Calculated properties

Compound & Symmetry & Case & Method & Remark & Result \\
\hline
Hf2Pt3Pd & - & (110) thin film, ~7 Å thick, outermost Pd replaced by Au & DFT-LDA & doubtful & average DOS within approximately ±0.2 eV of the Fermi level 0.492 states/eV per atom \\
YNiAl2 & Cmmm & (100) surface, 6.2 Å film & HSE06 hybrid DFT & - & average DOS within approximately ±0.2 eV of the Fermi level 0.568 states/eV per atom \\
In2Cu2Sn(001) slab & C2/c & 5.7-Å-thick slab & HSE06 hybrid DFT & - & average DOS within approximately ±0.2 eV of the Fermi level 0.344 states/eV per atom \\
CaSc4Zn5 & P4/mmm & - & r²SCAN+rVV10 & - & average DOS within approximately ±0.2 eV of the Fermi level 0.693 states/eV per atom \\
NaZr2AsTe2(11-20) slab & R-3m & 5.9-Å-thick slab & r2SCAN meta-GGA & - & average DOS within approximately ±0.2 eV of the Fermi level 0.351 states/eV per atom \\
Nb3WMo8 & Immm & (001) surface, 4.7 Å film & HSE06 hybrid DFT & - & average DOS within approximately ±0.2 eV of the Fermi level 1.091 states/eV per atom \\
Ir2Si(100) slab & Pnma & 5.3-Å-thick slab & DFT-LDA & doubtful & average DOS within approximately ±0.2 eV of the Fermi level 0.864 states/eV per atom \\
Ta2Ru & I4/mmm & - & r²SCAN+SOC & - & average DOS within approximately ±0.2 eV of the Fermi level 0.897 states/eV per atom; mean magnitude of the group velocity on the Fermi surface 3.667 10⁵ m/s \\
Ni2GaP & - & (010) film, about 8 Å thick (on the ordered crystal's own axes), with Sb for the outermost P & OFR2 & - & average DOS within approximately ±0.2 eV of the Fermi level 0.436 states/eV per atom \\
Hf3Si(111) slab & Pm-3m & 12.2-Å-thick slab & GAM & - & average DOS within approximately ±0.2 eV of the Fermi level 1.057 states/eV per atom \\
NbNi3 & P63/mmc & - & DFT (PBEsol) & - & average DOS within approximately ±0.2 eV of the Fermi level 0.559 states/eV per atom \\
CoNiCu4(010) slab & Cm & 7.4-Å-thick slab & DFT-LDA & - & average DOS within approximately ±0.2 eV of the Fermi level 0.847 states/eV per atom; spin polarisation in the vicinity of the Fermi level -59.94 %; maximum site-projected spin moment 1.685 μB \\
La3AuZn2 & - & (110) thin film, ~8 Å thick, outermost Au replaced by Ag & HSE06 hybrid DFT & - & average DOS within approximately ±0.2 eV of the Fermi level 0.841 states/eV per atom \\
HfTi4MoN6(100) slab & C2/m & 4.5-Å-thick slab & r²SCAN+D3(BJ)-ATM & - & average DOS within approximately ±0.2 eV of the Fermi level 0.494 states/eV per atom \\
Ge5Si3C2(010) slab & Imm2 & 7.3-Å-thick slab & r²SCAN+SOC & - & average DOS within approximately ±0.2 eV of the Fermi level 0.180 states/eV per atom \\
ZrTaAg & P4/nmm & - & DFT (PBEsol) & - & average DOS within approximately ±0.2 eV of the Fermi level 0.886 states/eV per atom; Voigt–Reuss–Hill shear modulus 53.05 GPa; Young's modulus (Voigt–Reuss–Hill average) 141.7 GPa; second-order elastic constant C11 194.8 GPa; second-order elastic constant C12 116.4 GPa; second-order elastic constant C13 121.4 GPa \\
Ru3Ni(11-20) slab & P-6m2 & 8.0-Å-thick slab & optB86b-vdW & - & average DOS within approximately ±0.2 eV of the Fermi level 1.448 states/eV per atom \\
AuAg3 & Cmcm & - & BLYP & - & average DOS within approximately ±0.2 eV of the Fermi level 0.283 states/eV per atom \\
HfNb3C2N2(010) slab & Cm & 6.1-Å-thick slab & r2SCAN meta-GGA & doubtful: the cells may differ in a second way, such as a distortion that only some of them made, so their differences needn't come from the stated change & average DOS within approximately ±0.2 eV of the Fermi level 0.387 states/eV per atom \\
Os2B3(10-10) slab & P63/mmc & 7.6-Å-thick slab & DFT (PBEsol) & - & average DOS within approximately ±0.2 eV of the Fermi level 0.320 states/eV per atom \\
NiCuS4 & C2/c & sheet, 1 layer & rVV10 & doubtful: the average over energy may be far from the value at the Fermi level itself, and can even change the other way & average DOS within approximately ±0.2 eV of the Fermi level 0.555 states/eV per atom \\
WCr & Pm-3m & (110) surface, 4.2 Å film & HSE12 & - & average DOS within approximately ±0.2 eV of the Fermi level 0.726 states/eV per atom \\
Nb4GaGe(101) slab & P4/mcc & 10.0-Å-thick slab & HSE06 hybrid DFT & - & average DOS within approximately ±0.2 eV of the Fermi level 0.536 states/eV per atom \\
Y3RhGa3Sn2 & P-62m & - & HSE06 hybrid DFT & - & average DOS within approximately ±0.2 eV of the Fermi level 0.247 states/eV per atom \\
MgPt2In(100) slab & I4/mmm & 10.4-Å-thick slab & r2SCAN meta-GGA & - & average DOS within approximately ±0.2 eV of the Fermi level 0.384 states/eV per atom \\
LaIr2SnSb & P4/nmm & - & rev-vdW-DF2 & - & average DOS within approximately ±0.2 eV of the Fermi level 0.607 states/eV per atom \\
CaIn2Ir4Sn4 & - & (001) thin film, thickness ≈ 14 Å, indices referred to the ordered cell, Ga substituted for the outermost Sn & r2SCAN meta-GGA & - & average DOS within approximately ±0.2 eV of the Fermi level 0.361 states/eV per atom \\
KNi2Sb2P2(100) slab & Immm & 12.6-Å-thick slab & DFT (PBEsol) & - & average DOS within approximately ±0.2 eV of the Fermi level 0.530 states/eV per atom \\
RuRh4Pt4 & - & (100) thin film, thickness ≈ 8 Å, indices referred to the ordered cell, Pd substituted for the outermost Pt & HISS & - & average DOS within approximately ±0.2 eV of the Fermi level 0.624 states/eV per atom \\
Co2NiAl(100) slab & I-4m2 & 5.4-Å-thick slab & DFT-LDA & - & average DOS within approximately ±0.2 eV of the Fermi level 1.313 states/eV per atom; spin polarisation in the vicinity of the Fermi level -66.58 %; maximum site-projected spin moment 1.648 μB \\
Ta2AuAl(110) slab & P4/mmm & 4.0-Å-thick slab & r2SCAN meta-GGA & - & average DOS within approximately ±0.2 eV of the Fermi level 0.650 states/eV per atom \\
Y6FeSn2 & P-62m & (10-10) surface, 7.0 Å film & r2SCAN meta-GGA & - & average DOS within approximately ±0.2 eV of the Fermi level 0.763 states/eV per atom; spin polarisation in the vicinity of the Fermi level 7.45 %; maximum site-projected spin moment 2.405 μB \\